Calculated properties

formula & symmetry & method & result \\
\hline
AcCaKCl$_{6}$ & P$\bar{3}$1c & r2SCAN+rVV10 & K 3p orbital occupancy per atom 6.0; potassium 3p band centre (filled states only, valence band top at zero) -10.79 eV; Ac 6d orbital occupancy per atom 1.5; Ac 5f orbital occupancy per atom 0.5; actinium 5f band centre (filled states only, valence band top at zero) -0.83 eV; Cl 3p orbital occupancy per atom 5.6 \\
SnCo$_{2}$LaN & Cmcm & DFT (r2SCAN) & maximum spin moment within an atomic sphere 1.11 μB; energy of the lowest competing magnetic order relative to the lowest altermagnetic order -52 meV per magnetic atom \\
Li$_{2}$FeCrP$_{2}$O$_{8}$ & P2$_{1}$/m & r2SCAN+U & enthalpy of formation -2.4 eV/atom \\
AlIn$_{2}$F$_{9}$ & P321 & DFT (r2SCAN) & splitting of the top two valence bands 0.00 eV \\
In$_{2}$Mg$_{2}$Ca$_{3}$ & Immm & DFT (r2SCAN) & hyperbolic spectral bandwidth Δ(ħω) 0.26 eV; average interband dielectric loss factor ε″ over the 800–2500 nm band 33 \\
NaCl$_{5}$ & Cm & r2SCAN+rVV10 shifted to the HSE06 gap & refractive index extrapolated to infinite wavelength 1.83; electronic part of the relative permittivity (ε$_{el}$) 3.36; n at 589 nm 1.91; Δn (long-wavelength limit) 0.762; birefringence at 589 nm 0.905; photon energy at which the direct absorption coefficient reaches 1 μm⁻¹ 3.40 eV \\
La6CoGa2 & P-62m & DFT (r2SCAN) & Ga 4s orbital occupancy per atom 1.2; barycentre of the filled part of the Ga 4s band referenced to the Fermi energy -5.76 eV; Ga 4p orbital occupancy per atom 2.0; barycentre of the filled part of the Ga 4p band referenced to the Fermi energy -1.23 eV \\
SnHf$_{2}$Y & Cmcm & DFT (r2SCAN) & Y 4d contribution to N(E$_{F}$) in states per eV per Y atom 1.09; Hf 5d contribution to N(E$_{F}$) in states per eV per Hf atom 0.40; Sn 5s contribution to N(E$_{F}$) in states per eV per Sn atom 0.005; Sn 5p contribution to N(E$_{F}$) in states per eV per Sn atom 0.12 \\